rev-vdW-DF2//r2SCAN+rVV10 gives the reaction Hf-O-H* + Sn(NMe2)4 → Hf-O-Sn(NMe2)3* + HNMe2 (next cycle's ligand exchange; following O-H* + HfCl4 → O-HfCl3* + HCl and then O-HfCl3* + H2O → O-HfCl2(OH)* + HCl and then O-HfCl2(OH)* + H2O → O-HfCl(OH)2* + HCl and then O-HfCl(OH)2* + H2O → O-Hf(OH)3* + HCl; the grafted Hf is bonded to one O and one OH of the surface) on α-cristobalite SiO2(101) with 4.9 single silanols per nm² (1.63 nm² cell) (remark: r2SCAN+rVV10 missed its lab check on barriers) an activation energy from the adsorbed state of 0.03 eV, a transition state energy with respect to the isolated reactants of -1.39 eV, an energy barrier of the reverse surface reaction, from adsorbed products of 0.64 eV and an effective energy barrier including the desorption step (largest climb from any state to any later state) of 1.08 eV.
RPBE//r2SCAN+rVV10 gives the reaction SiH2Cl2(g) → SiHCl2* + H* (dissociative adsorption) at the two atoms of the upper terrace's last dimer (bare Si and bare Si) on otherwise H-covered Si(001)-2×1 with rebonded SB steps (4.73 nm² cell) (remark: r2SCAN+rVV10 missed its lab check on barriers) an activation energy from the adsorbed state of 0.11 eV, a transition state energy with respect to the isolated reactants of 0.33 eV, a reverse activation barrier Ea(rev) of 2.10 eV and a max(Ej − Ei) over all states i and later states j of the reaction path of 0.33 eV.
RPBE//r2SCAN+rVV10 predicts that the reaction Ge2H6(g) → GeH3* + GeH3* (dissociative adsorption) at neighbouring atoms of two dimers in one row (bare Ge and bare Ge) on hydrogen-passivated (2×1) reconstruction of the silicon (001) surface, outside the reaction site (2.36 nm² supercell) (remark: r2SCAN+rVV10 missed its lab check on barriers) has an activation energy from the adsorbed state of 0.65 eV, a transition state energy with respect to the isolated reactants of 0.78 eV, a reverse activation barrier Ea(rev) of 2.41 eV and a max(Ej − Ei) over all states i and later states j of the reaction path of 0.78 eV.